Formula, Case, Functional, Remark, Quadrupole coupling C_Q of ¹⁷O [MHz]
"InGaZnO4 (amorphous, low density, 4.75 g/cm³)", "O atom (bonded to 1 In and 2 Ga at 1.83 to 2.14 Å), melt-quench model no. 4, without defects", LAK on r²SCAN geometries, such values missed their lab check; a learned potential made the glass, 4.48
amorphous 3:1:2 indium-gallium-zinc oxide, "O atom (bonded to 2 In, 1 Ga and 1 Zn at 1.82 to 2.31 Å), melt-quench model no. 5, without defects", HSE06 on r²SCAN geometries, such values missed their lab check; a learned potential made the glass, 3.11
amorphous 1:3:2 indium-gallium-zinc oxide, "O atom (bonded to 1 In and 2 Zn at 1.88 to 2.12 Å), melt-quench model no. 2, without defects", LAK on r²SCAN geometries, such values missed their lab check; a learned potential made the glass, 5.74
amorphous 4:2:3 indium-gallium-zinc oxide, "O atom (bonded to 2 In and 1 Zn; 3.45 Å from the defect) at an O vacancy holding two H (charge +2; as one H on metal and a hydroxyl; the missing O was bonded to 1 In, 1 Ga and 2 Zn; nearest metals Ga at 1.8 Å, Zn at 2.1 Å, In at 2.5 Å, Zn at 2.9 Å and Zn at 3.5 Å)", HSE06 on r²SCAN geometries, such values missed their lab check; a learned potential made the glass, -4.27